a neutral Lu atom interacting with a neutral Ta atom in vacuum (head-on approach along the lowest potential curve found, at the stated c.m. energy) was studied in scalar-relativistic Hartree-Fock (remark: not checked against measurements), where its distance of closest approach (at 300 eV) equals 0.971 Å, its distance of closest approach (at 1000 eV) equals 0.747 Å and its distance of closest approach (at 3000 eV) equals 0.570 Å.
Zn2SnO4 (P4122) with Ga on 12.5% of the Zn sites (3.1×10²¹ cm⁻³) (periodic array of neutral dopants, site beside 6 O, at the undoped r2SCAN lattice, site symmetry 2, no spin-orbit coupling) was studied in DFT-r2SCAN (remark: the same calculation in HSE06 missed its lab check; another form is close in energy, and other methods may prefer it), where its calculated change in the band gap (undoped host with as many electrons in jellium) equals -0.042 eV, its rise of the absorption edge (undoped host with as many electrons in jellium) equals 1.892 eV, its optical effective mass (undoped host with as many electrons in jellium) equals 0.585 m_e and its unscreened plasma energy (undoped host with as many electrons in jellium) equals 2.70 eV.
An O atom (neighbours In at 2.02 Å (which has 4 O), In at 2.12 Å (5 O), In at 2.13 Å (6 O); 3.0 Å from the defect) at an O vacancy holding one H (charge +1; as H on metal; the missing O was bonded to 3 In and 1 Ga; nearest metals In at 2.0 Å, In at 2.4 Å, Ga at 2.5 Å, In at 2.6 Å and In at 2.8 Å) in In-Ga-O in the amorphous phase (In:Ga at. ratio 3:1) was studied in r2SCAN ΔSCF (remark: not checked against measurements; a learned potential made the glass; includes a lasting rearrangement of the glass; without the cell's charged background, about 0.2 eV higher per unit of positive charge), where its core-level O 1s binding-energy shift (relative to its element's mean in the defect-free film) equals -0.38 eV.
Within DFT-HSE06, S incorporated on the N sublattice (S$_{\mathrm{N}}$) in wurtzite aluminium nitride in P6$_3$mc, hexagonal (charge 0, spin 1/2, about Cs symmetry, nucleus: Al with 3 N at 1.88 to 1.89 Å and 1 S at 2.31 Å, with the most spin) (remark: the isotropic part lacks core polarization) is found to have an isotropic ²⁷Al hyperfine coupling a of 225 MHz and an axial ²⁷Al hyperfine coupling b (A∥ = a + 2b) of 28.6 MHz.
Within HSE06-D3(BJ)//r2SCAN+rVV10 with a ωB97M-V cluster correction, the etch step (*O)3Si(OSi(CH3)3) + H2O(g) → (*O)3Si(OH) + Si(CH3)3(OH)(g) (H2O replacing OSi(CH3)3) on amorphous SiO$_2$ carrying 2.1 O-bound trimethylsilyl groups and 2.1 OH on each square nanometer (four-coordinate Si site, Si-O = 1.59/1.61/1.65/1.65 Å in the initial state, 1.59 Å bond dissociates, 1.45 nm² periodic cell) (remark: not checked against measurements; one patch of a glass that a learned potential made; one site of one small amorphous model) is found to have an adsorption energy before reaction (negative if bound) of -0.31 eV, a reaction energy (from the separated reactants to the separated products) of 0.35 eV, a reaction energy (from the separated reactants to the adsorbed products, before desorption) of -0.20 eV and a desorption energy of the gaseous product of 0.55 eV.
An O atom (neighbours Ga at 1.89 Å (which has 4 O), Zn at 1.97 Å (4 O), Zn at 2.01 Å (4 O), In at 2.25 Å (6 O); 3.89 Å from the defect) at an O vacancy (charge +2; the missing O was bonded to 1 In, 1 Ga and 1 Zn; nearest metals Zn at 2.7 Å, Zn at 2.7 Å, Ga at 2.8 Å, In at 3.1 Å and Ga at 3.6 Å) in amorphous In-Ga-Zn-O (In:Ga:Zn = 2:1:2) was studied in r2SCAN with half a core hole (remark: such values missed their lab check; a learned potential made the glass; includes a lasting rearrangement of the glass), where its shift of the onset of the O K-edge absorption (relative to the same atom without the defect) equals 1.08 eV and its shift of the centroid of the O K-edge absorption (relative to the same atom without the defect) equals 0.26 eV.
Within LAK ΔSCF on r2SCAN geometries, an In atom (neighbours O at 2.07, 2.10, 2.16, 2.17, 2.19 and 2.33 Å; nearest metal Ga at 3.11 Å) in In-Ga-O in the amorphous phase (In:Ga at. ratio 1:5) (pristine, quenched model 4) (remark: not checked against measurements; a learned potential made the glass) is found to have a core-level In 3d binding-energy shift (relative to its element's mean in the defect-free film) of -0.29 eV.
Within DFT-r2SCAN, Te incorporated on the O sublattice (Te$_{\mathrm{O}}$) in alpha-aluminium oxide (overall spin moment 1 μB when the defect charge is -1, 0 μB when it is -2) (remark: one charge is never the lowest (negative U); such energies were too low in their lab check) is found to have a vertical photoionization energy (electron release from charge -2) of 1.96 eV and a vertical emission energy if radiative (hole capture at charge -2) of 5.20 eV.
An ordered monolayer of the alcohol C8H18O (R-OH → RO* + ½ H2, R = octyl) on clean silver (111) surface was studied in rev-vdW-DF2 (remark: this kind of calculation missed its lab check), where its packing density with the lowest energy per molecule (out of 3.97, 4.63 and 5.56) equals 4.63 molecules/nm².
Within LC-ωPBE-D3(BJ)/SMD//B3LYP-D4, the aqueous cleavage of the Si-N bond of SiCl(OH)2-NHSiH3 (a cluster model of nitride with leftover Cl) by HF2⁻ with NH4⁺ (1 M pre-complexed etchant, +3 explicit H2O, associative route) (remark: this method missed its lab check) is found to have a Gibbs energy of the product complex relative to the separated reactants (25 °C) of -33.6 kJ/mol.
The (221) facet of TiN (titanium(III) nitride) in Fm-3m, cubic (unreconstructed step, vicinal (111) with Ti-terminated terraces, lowest-energy edge in PBEsol at midway chemical potentials, least-coordinated atom Ti (3 neighbours), 0.67 extra N atoms per period compared with bulk and terraces) was studied in DFT-PBEsol (remark: not checked against measurements), where its work function equals 4.12 eV. Experiment gives TiN (Fm-3m) a work function of 4.5 eV.
Within r2SCAN ΔSCF, a pair made of Al incorporated on the Ge sublattice and Si incorporated on the Ge sublattice (Al$_{\mathrm{Ge}}$–Si$_{\mathrm{Ge}}$) in alpha-quartz germanium oxide in P3$_1$21, trigonal (charge -1, atom: Al with 4 O at 1.74 to 1.75 Å, part of the defect) (remark: such values missed their lab check, which had only other elements) is found to have a core-level Al 2p binding-energy shift (relative to Al on Ge's site at charge -1) of 0.03 eV, an initial-state part of the Al 2p shift (relative to Al on Ge's site at charge -1) of -0.02 eV and a final-state (screening) part of the Al 2p shift (relative to Al on Ge's site at charge -1) of 0.05 eV.
Within PBE0-D3(BJ)/SMD//B3LYP-D4, the aqueous cleavage of the Si-C bond of SiH-CH2 at a corner of the cage Si4(CH2)6, whose other corners bear H (a cluster model of SiC) by water (pure water, 3 explicit water molecules added, direct adduct-free alternative to the lowest pathway identified) (remark: this method missed its lab check) is found to have a Gibbs energy barrier at 25 °C (largest rise from the reactants or any minimum reached first) of 225.9 kJ/mol.
CoAl (cobalt monoaluminide) in Pm-3m, cubic ((110) biaxial tension, equal in-plane strains, zero out-of-plane normal stress) was studied in DFT-r2SCAN (remark: run without spin, though a magnetic state lies lower at the highest stress), where its shortest Co-Al distance (among the unstrained crystal's neighbours, at the highest stress) equals 2.43 Å and its longest Co-Al distance (among the unstrained crystal's neighbours, at the highest stress) equals 2.76 Å.
Within ωB97M-V with measured sublimation enthalpies, the reaction WBr5(g) + 5/4 SiH4(g) → W(s) + 5/4 SiBr4(g) + 5/2 H2(g) (remark: this method missed its lab check) is found to have a reaction enthalpy at 298 K of -3.89 eV.
Within DFT-HSE06, a pair made of Sr incorporated on the Hf sublattice and Ta incorporated on the Hf sublattice (Sr$_{\mathrm{Hf}}$–Ta$_{\mathrm{Hf}}$) in HfZrO$_4$ (hafnium zirconate) in Pc, monoclinic (polar orthorhombic phase, Hf and Zr in alternate (001) planes, charge 0, spin 1/2, about C1 symmetry, nucleus: Zr with 7 O at 2.03 to 2.29 Å, 4.01 Å from the atom with the most spin) (remark: this charge is never the stable one) is found to have a quadrupole coupling eQVzz/h of ⁹¹Zr of 23.1 MHz, a field-gradient asymmetry η of 0.48, a net spin on the atom (in its Voronoi cell) of 0.009 electrons, a net s spin on the atom (in its PAW sphere) of 0.002 electrons, a net p spin on the atom (in its PAW sphere) of 0.003 electrons and a net d spin on the atom (in its PAW sphere) of 0.003 electrons.
Within LAK on r2SCAN geometries, an O atom (neighbours Zn at 1.97 Å (which has 4 O), Zn at 2.06 Å (5 O), In at 2.17 Å (6 O), Zn at 2.41 Å (4 O); 2.59 Å from the defect) at an O vacancy with one H 2.6 Å away (charge -1; as H on metal; the missing O was bonded to 2 In and 1 Zn; the metals nearest to the vacant site are Zn at 1.7 Å, In at 1.7 Å, In at 1.9 Å, In at 3.2 Å and Zn at 3.7 Å) in In-Zn-O in the amorphous phase (In:Zn at. ratio 1:2) (remark: such values missed their lab check; a learned potential made the glass; metals trap two of the electrons, and in HSE06 such forms are almost never as stable as charge +1) is found to have a quadrupole coupling C_Q of ¹⁷O of -3.06 MHz and a field-gradient asymmetry η of 0.79.
Within r2SCAN+rVV10, the etch step (*N)2(*NH)Si(NH2) + HF(g) + MeOH(g) → (*N)2(*NH)SiF + CH3OH(g) + NH3(g) (HF replacing NH2, with MeOH as the proton's relay) on β-Si3N4(0001) with 6.0 NH2 and 6.0 NH per nm² (1.50 nm² cell) (remark: not checked against measurements) is found to have a reaction energy (from the separated reactants to the separated products) of -1.04 eV, a reaction energy (from the separated reactants to the adsorbed products, before desorption) of -1.88 eV and a desorption energy of both gaseous products of 0.84 eV.
the Mo vacancy at the Si-terminated MoSi$_2$(112) surface (C11b structure) (as-cleaved surface cell kept, top atoms shifted to the lowest minimum found) was studied in r2SCAN + transition-state theory with r2SCAN vibrations (remark: this method missed its lab check on pure metals' adatoms; its lowest form is Si vacancy plus Mo vacancy plus Si adatom; a lower path may exist; a lower form of the defect may exist; may depend on the cell's size; may not be converged with the cell's size; uses lower magnetic states in which it wasn't relaxed; this form of the face wouldn't be stable in equilibrium; an unusually large prefactor, for which the harmonic approximation is untested), where its log10 of the defect's own diffusion coefficient in cm²/s at 300 °C (along [11-1]) equals -38.2, its log10 of the surface mass-transport diffusivity δD in cm³/s at 100 °C (along [11-1], stoichiometric crystal) equals -85.0, its log10 of the surface mass-transport diffusivity δD in cm³/s at 300 °C (along [11-1], stoichiometric crystal) equals -57.4 and its log10 of the surface mass-transport diffusivity δD in cm³/s at 400 °C (along [11-1], stoichiometric crystal) equals -49.7.
An H atom (neighbours Ga at 1.63 Å (which has 4 O), Ga at 1.77 Å (4 O); nearest O at 2.44 and 2.53 Å) at interstitial H (charge -1; as H on metal; nearest metals Ga at 1.6 Å, Ga at 1.8 Å, Ga at 2.8 Å, In at 3.0 Å and Ga at 3.2 Å) in amorphous In-Ga-Zn-O (In:Ga:Zn = 1:2:1) was studied in LAK on r2SCAN geometries (remark: such values missed their lab check, which had only other elements; a learned potential made the glass; usually not the lowest form at this charge), where its quadrupole coupling C_Q of ²H equals 0.105 MHz and its field-gradient asymmetry η equals 0.04.
Within HSE06 on r2SCAN geometries, an H atom (neighbours Ga at 1.55 Å (which has 3 O), In at 1.95 Å (6 O); nearest O at 2.33 and 2.38 Å) at an O vacancy with one H 3.1 Å away (charge 0; as H on metal; the missing O was bonded to 1 In and 2 Ga; the metals nearest to the vacant site are Ga at 1.9 Å, Ga at 2.2 Å, In at 2.2 Å, Ga at 2.6 Å and Ga at 3.5 Å) in In-Ga-O in the amorphous phase (In:Ga at. ratio 1:1) (remark: a learned potential made the glass; it may ionize in a larger cell; this form is never the stable one in HSE06) is found to have a net s spin on the atom (in its PAW sphere) of 0.002 electrons.
Cd on Ga's site next to S on N's site in wurtzite GaN in P63mc (charge +1, spin 1/2, about C1 symmetry, nucleus: Cd with 3 N at 2.10 to 2.21 Å and 1 S at 2.40 Å, part of the defect, 2.21 Å from the atom with the most spin) was studied in r2SCAN on HSE06 geometries, where its net spin on the atom (in its Voronoi cell) equals 0.028 electrons.
Within HISS, a pair made of N incorporated on the O sublattice and Ta incorporated on the Hf sublattice (N$_{\mathrm{O}}$–Ta$_{\mathrm{Hf}}$) in baddeleyite-type hafnium dioxide (O site with 4 Hf ligands, mean bond length 2.20 Å, net spin moment 1 μB when the charge is +1 and 0 μB when it is 0, metastable geometry at charge +1) (remark: one charge is never the lowest (negative U); such barriers missed their lab check, and real ones can be far lower) is found to have a classical capture barrier from the configuration-coordinate curves (electron capture at charge +1) of 2.01 eV and a Marcus capture barrier (electron capture at charge +1) of 2.09 eV.
Within LAK with a full core hole on r2SCAN geometries, an O atom (of a hydroxyl; neighbours In at 2.13 Å (which has 6 O), In at 2.16 Å (6 O); H at 0.985 Å; 0.98 Å from the defect) at interstitial H (charge +1; as a hydroxyl; nearest metals In at 2.5 Å, In at 2.6 Å, In at 2.7 Å, In at 2.7 Å and Ga at 3.2 Å) in In-Ga-O in the amorphous phase (In:Ga at. ratio 2:1) (remark: such values missed their lab check; a learned potential made the glass) is found to have a shift of the onset of the O K-edge absorption (relative to the same atom without the defect) of 1.53 eV and a shift of the centroid of the O K-edge absorption (relative to the same atom without the defect) of 0.94 eV.
Within rev-vdW-DF2, an ordered monolayer of the carboxylic acid C9H18O2 (R-COOH → RCOO* + ½ H2, R = octyl) on clean platinum (111) surface (4.28 molecules per square nanometre, with 2 in the computational cell) (remark: this kind of calculation missed its lab check; such tilts were far too large) is found to have a mean tilt of the tails from the surface normal of 38.5 degrees.
t-Hf$_{0.5}$Zr$_{0.5}$O$_2$:Tb (P42/nmc) with 18.8% Tb on the cation sublattice and 4.69% charge-compensating V_O on the O sublattice (zero external stress, random alloy modelled by one Hf$_{13}$Zr$_{13}$Tb$_6$O$_{61}$ SQS) was studied in DFT-HSE06 (remark: not checked against measurements; the tetragonal cell is distorted, and is tetragonal only on average; nearer to cubic than to tetragonal; 4f levels left out), where its calculated band gap (counting any defect levels) equals 5.60 eV.
The band of the symmetric Mo-C stretch of CH bonded to two C and two Mo (mixed with the Mo-C stretch of CH bonded to two C and Mo; skeletal bend at CH bonded to two C and two Mo; one mode per cell) at the reacting site after the step RuCp2 → Ru(C5H5)* + C5H5* on pristine Mo(110) (in-plane cell area of 1.1 nm²) was studied in rev-vdW-DF2 (remark: such values missed their lab check in r2SCAN+rVV10; the product may have lower forms), where its harmonic wavenumber equals 347 cm-1.
Within optB86b-vdW on r2SCAN geometries, vacancy-mediated Nb diffusion in PtAl$_2$ (platinum dialuminide) in Fm-3m, cubic (substitutional on the Al site, paired with an Al vacancy, chemical potentials limited by the elemental phases or spontaneous vacancy formation, competing compounds neglected) (remark: the same calculation in r2SCAN missed its lab check; diffusion in real samples may be far faster) is found to have an activation energy of diffusion with equilibrium vacancies (Pt-rich) of 2.05 eV and an activation energy of diffusion with equilibrium vacancies (Al-rich) of 3.38 eV.
Within ωB97M-V//r2SCAN+rVV10, the reaction B(CH3)3(g) → B(CH3)2* + CH3* (dissociative adsorption) at two neighbouring top atoms (bare C and bare C) on diamond (111) (H-terminated apart from the reacting site) (A = 0.88 nm² per surface cell) (remark: r2SCAN+rVV10 missed its lab check on barriers; a spin crossing wasn't calculated) is found to have an activation barrier (from the adsorbed state) of 0.28 eV, a reverse barrier of 2.59 eV and an overall barrier (largest rise from any state to a later one) of 0.28 eV.
Within ωB97M-V/C-PCM//B3LYP-D4, Si-O scission by OH⁻(aq) in SiF$_3$-OTi(OH)$_3$ (Ti silicate cluster) (extra explicit waters: 3, etchant: 1 M, mechanism: associative) (remark: this method missed its lab check; the change with temperature is unreliable; the metal has fewer neighbors than in many solids, so may react far more easily than its film; the metal may hold too few waters; forms with a further bridge, which can be much lower, were left out) is found to have a log10 of the Eyring rate per bond in s⁻¹ (80 °C, 1 mol/L of etchant) of 4.6.
Within RPBE//rev-vdW-DF2, the dissociation of adsorbed HI into adsorbed H and I on Ru(0001) with 2.0 preadsorbed CH$_2$CHCHCH$_2$ per nm² (in-plane cell area 1.02 nm²) is found to have an activation barrier from the adsorbed reactant of 0.30 eV and a reverse activation barrier from the separately adsorbed products of 2.64 eV.
A PKA on the W sublattice of WS$_2$ (tungsten(IV) sulfide) (2H stacking, CN = 6 (S), 150-atom cell, 0 K, cell parameters from r2SCAN+rVV10, launched about 3° from a bond line, towards the bonded atom, 3° off the nearest bond, 130° to c, miss distance 0.1 Å from the S atom 2.4 Å in front, one MD trajectory, 27.1 eV PKA) was studied in r2SCAN molecular dynamics, where its time of the highest potential energy equals 176.8 fs, its distance of the struck atom from its site (at the highest potential energy) equals 4.14 Å, its closest S-S approach in the cell equals 1.81 Å, its closest S-W approach in the cell equals 1.71 Å and its closest W-W approach in the cell equals 2.41 Å.